First-principles data

- Ti2Fe2Ir2SnAl (space group #115): SCAN+rVV10 density of states within about 0.2 eV of the Fermi level 0.333 states/eV per atom, spin polarisation near the Fermi level 95.48 %, largest spin moment on one atom 0.957 μB